Formula & Space group & Case & Theory & Remark & A$_{iso}$(¹⁷⁷Hf) [MHz] & Dipolar ¹⁷⁷Hf hyperfine coupling constant T (A∥ = a$_{iso}$ + 2T) [MHz] \\
\hline
monoclinic hafnium(IV) oxide & P2$_1$/c, monoclinic & Ru-for-Hf substitution, charge -1, spin 1/2, about C1 symmetry, nucleus: Hf with 7 O at 2.04 to 2.24 Å, 3.15 Å from the atom with the most spin & PBEsol on HSE06 geometries & hardly checked against measurements for such a metal; the isotropic part lacks core polarization & 21.8 & 0.75 \\